We ran r2SCAN shifted to the HSE06 gap + spin-orbit coupling on PbIBr [Pnma, #62] and found that its na(589 nm) is 2.90, its index of refraction for b-polarized light (589 nm) is 3.11 and its refractive index nc at 589 nm is 2.84.

When NaCeSeS [R3m, #160] is calculated with r2SCAN+rVV10 shifted to the HSE06 gap, the ordinary refractive index at 589 nm is 2.25 and the refractive index nc at 589 nm is 2.11.

We ran r2SCAN shifted to the HSE06 gap on Na2GeTeO6 [P-31c, #163] and found that its ordinary refractive index at 589 nm is 1.80 and its refractive index nc at 589 nm is 1.73.

We ran r2SCAN shifted to the HSE06 gap on ZnPtTeO6 [P-31c] and found that its ordinary refractive index at 589 nm is 2.36 and its refractive index nc at 589 nm is 2.12.

When MgHgO2 [R-3m, #166] is calculated with r2SCAN shifted to the HSE06 gap, the ordinary refractive index at 589 nm is 2.15 and the refractive index nc at 589 nm is 2.57.

When FrAu2As [Cmcm, #63] is calculated with r2SCAN+rVV10 shifted to the HSE06 gap, the na(589 nm) is 4.00, the index of refraction for b-polarized light (589 nm) is 2.70 and the refractive index nc at 589 nm is 2.90.

We ran r2SCAN shifted to the HSE06 gap on K2CuCr2O8·2H2O [P-1, #2] and found that its refractive index at 36° from [001] at a wavelength of 589 nm is 1.86, its refractive index at 55° from [001] at a wavelength of 589 nm is 1.88 and its n (λ = 589 nm, E at 35° to b) is 1.92.

We ran r2SCAN shifted to the HSE06 gap + spin-orbit coupling on BaPbOsO6 [P312] and found that its ordinary refractive index at 589 nm is 1.15 and its refractive index nc at 589 nm is 2.60.

When InTiIrO6 [P42nm, #102] is calculated with r2SCAN shifted to the HSE06 gap, the ordinary refractive index at 589 nm is 3.76 and the refractive index nc at 589 nm is 2.94.

When C8H10CuNS [R3, #146] is calculated with r2SCAN+rVV10 shifted to the HSE06 gap, the ordinary refractive index at 589 nm is 1.90 and the refractive index nc at 589 nm is 1.85.

We ran r2SCAN+U shifted to the HSE06 gap on YVW2O8 [P2/c] and found that its refractive index at 589 nm in a direction 4° from the a axis is 2.33, its index of refraction for b-polarized light (589 nm) is 2.40 and its refractive index at 589 nm approximately along c* is 2.55.

We ran r2SCAN shifted to the HSE06 gap on Li4AlOsO6 [C2, #5] and found that its refractive index at 589 nm approximately along c* is 2.00, its n (λ = 589 nm, E at 23° to b) is 2.11 and its refractive index at 589 nm in a direction 23° from the a axis is 2.19.